First-principles data

1. amorphous-phase GeSe2, reaction Se-Se + HBr → Se-Br + H-Se of one molecule with one Se-Se bond, at one 2.36 Å bond picked as typical, with the attacked Se bonded to 1 Ge and 1 Se, and the leaving Se to 1 Se and 1 Ge at an angle of 101° to the bond, with the molecule beside it, before it reacts: r²SCAN+rVV10 (remark: a learned potential made the glass) distance between the attacked and leaving Se atoms 2.36 Å, separation between the Se under attack and the incoming molecule's Br 4.14 Å, distance of the transferred hydrogen atom from the molecule's bromine atom 1.45 Å, Se(leaving)–H(transferred) distance 5.05 Å